Simulation summary

Formula & Symmetry & Functional & Result \\
\hline
cubic F$_{6}$NaRuTl$_{2}$ & Fm$\bar{3}$m, cubic & r2SCAN & separation of the two highest valence bands in the VBM spin channel 0.00 eV \\
trigonal NiO$_{6}$U$_{2}$ & P321, trigonal & r²SCAN+U & separation of the two highest valence bands in the VBM spin channel 0.00 eV; separation of the valence-band edges of the two spin channels 0.10 eV \\
Sr5Mn2N6 & C2/c & r2SCAN & separation of the two highest valence bands in the VBM spin channel 0.00 eV \\
monoclinic BaIrO$_{5}$Zn & C2/c, monoclinic & r2SCAN & separation of the two highest valence bands in the VBM spin channel 0.00 eV \\
monoclinic CuO$_{12}$Pu$_{3}$Tl$_{2}$ & C2/m, monoclinic & r2SCAN & separation of the two highest valence bands in the VBM spin channel 0.31 eV \\
CsMnNpS3 & P21/m & r²SCAN+rVV10 & separation of the two highest valence bands in the VBM spin channel 0.41 eV \\
rhombohedral CoO$_{6}$Pb$_{2}$Te & R$\bar{3}$, rhombohedral & r²SCAN+U & separation of the two highest valence bands in the VBM spin channel 0.01 eV \\
triclinic GeLaMnO$_{5}$ & P$\bar{1}$, triclinic & r²SCAN+U & separation of the two highest valence bands in the VBM spin channel 0.12 eV \\
rhombohedral HgMnS$_{2}$ & R$\bar{3}$m, rhombohedral & r2SCAN & separation of the two highest valence bands in the VBM spin channel 0.00 eV \\
monoclinic Ag$_{3}$Cl$_{7}$Re & Cm, monoclinic & r²SCAN+rVV10 & separation of the two highest valence bands in the VBM spin channel 0.01 eV \\
Sr3CoTi2O9 & P-3m1 & r²SCAN+U & separation of the two highest valence bands in the VBM spin channel 0.00 eV \\
orthorhombic BaLiN$_{3}$Np & Cmcm, orthorhombic & r2SCAN & separation of the two highest valence bands in the VBM spin channel 0.14 eV \\
orthorhombic AgAuF$_{3}$ & Pmmn, orthorhombic & r2SCAN & separation of the two highest valence bands in the VBM spin channel 0.00 eV \\
trigonal F$_{6}$NaPuTl & P$\bar{3}$1c, trigonal & r2SCAN & separation of the two highest valence bands in the VBM spin channel 0.00 eV; separation of the valence-band edges of the two spin channels 1.21 eV \\
TlCu2MnCl8 & P-1 & r²SCAN+U+rVV10 & separation of the two highest valence bands in the VBM spin channel 0.09 eV \\
trigonal GeI$_{6}$TlV & P312, trigonal & r²SCAN+U+rVV10 & separation of the two highest valence bands in the VBM spin channel 0.05 eV \\
trigonal AcCrO$_{6}$Te & P312, trigonal & r²SCAN+U & separation of the two highest valence bands in the VBM spin channel 0.01 eV \\
orthorhombic chromium(V) fluoride (CrF$_{5}$) & Pbcm, orthorhombic & r²SCAN+U+rVV10 & separation of the two highest valence bands in the VBM spin channel 0.00 eV \\
CsK2PuCl6 & R3 & r²SCAN+rVV10 & separation of the two highest valence bands in the VBM spin channel 0.22 eV; separation of the valence-band edges of the two spin channels 2.57 eV \\
CsAuPuSe3 & Cmcm & r²SCAN+rVV10 & separation of the two highest valence bands in the VBM spin channel 0.13 eV \\
tetragonal Ba$_{2}$MnO$_{6}$Ta & I4/mmm, tetragonal & r²SCAN+U & separation of the two highest valence bands in the VBM spin channel 0.98 eV \\
monoclinic Br$_{6}$CuOs & C2/m, monoclinic & r²SCAN+rVV10 & separation of the two highest valence bands in the VBM spin channel 0.00 eV \\
monoclinic Br$_{6}$K$_{2}$Pa & P2$_{1}$/c, monoclinic & r²SCAN+rVV10 & separation of the two highest valence bands in the VBM spin channel 0.00 eV; separation of the valence-band edges of the two spin channels 2.47 eV \\
monoclinic AcO$_{6}$Ra$_{2}$Ru & C2/m, monoclinic & r2SCAN & separation of the two highest valence bands in the VBM spin channel 0.01 eV \\